{"formula": "wurtzite ZnO(0001) hydroxylated with 5.6 bridging OH per nm², after substitution of 1.8 OH per nm² by F", "case": "1.08 nm² cell", "xc": "r2SCAN+rVV10", "remark": "the polar slab has an unscreened field", "E_VBM − E_vac for the upper half of the slab [eV]": -5.05, "local LUMO energy in the slab's upper half (vacuum level as zero) [eV]": -3.44}
{"formula": "diamond (C)", "case": "interstitial Au", "xc": "r2SCAN with HSE06 band edges", "remark": "a lower state may be missing; not converged with the cell's size; spin-orbit coupling matters here, and is left out; less sure for a partly filled d or f shell; an unsure finite-size correction; the host's gap may be too narrow; the guest may have taken a host atom's site", "trap level Et − Ev (+/2+) [eV]": 0.43, "trap depth Ec − Et (+/2+) [eV]": 4.87}
{"formula": "amorphous In-Zn-O with In:Zn = 5:1", "case": "In atom (neighbours O at 2.01, 2.11, 2.12, 2.14 and 2.21 Å; nearest metal In at 3.15 Å; 5.15 Å from the defect) at an O vacancy (charge +1; the missing O was bonded to 1 In and 2 Zn; nearest metals Zn at 1.8 Å, In at 2.0 Å, Zn at 2.3 Å, In at 3.1 Å and In at 3.6 Å)", "xc": "HSE06 on r2SCAN geometries", "remark": "not checked against measurements; a learned potential made the glass; it may ionize in a larger cell; this method's Ga and In couplings were 30 to 70% too small in two measured radicals; the isotropic part lacks core polarization; this form is never the stable one in HSE06", "isotropic hyperfine interaction with the indium-115 nucleus [MHz]": 60.9, "principal value of A(¹¹⁵In) with the smallest magnitude [MHz]": 58.1, "principal hyperfine parameter Aii of ¹¹⁵In (second largest in magnitude) [MHz]": 58.5, "principal hyperfine parameter Aii of ¹¹⁵In (largest in magnitude) [MHz]": 66.1}
{"formula": "loss of Br⁻ from gaseous CCl2Br2⁻ to give CCl2Br", "xc": "ωB97M-V//ωB97X-D3(BJ)", "remark": "not checked against measurements", "energy of dissociation at 0 K [eV]": 0.40}